DFT results

1. amorphous HfO2 with 6.7 OH per nm², then modified (added HF: 6.7 per nm²), recoil ejection of H2O from the surface, kick along the outward normal to the group H2O as a whole, which has no covalent bonds to the surface and whose H is outermost, 1.19 nm² cell at 0 K, one trajectory after a recoil of 1.017 eV: r2SCAN molecular dynamics (remark: may be off, as the trajectory didn't conserve energy well; a learned potential made the glass) greatest force pulling the H2O back 0.56 eV/Å, rise of the H2O at the greatest force 0.61 Å, angle of its flight from the normal (as the H2O comes clear) 15 degrees, kinetic energy of its lateral motion (as the H2O comes clear) 0.02 eV, kinetic energy of its rotation and vibration (as the H2O comes clear) 0.01 eV, kinetic energy of the slab (as the H2O comes clear) 0.04 eV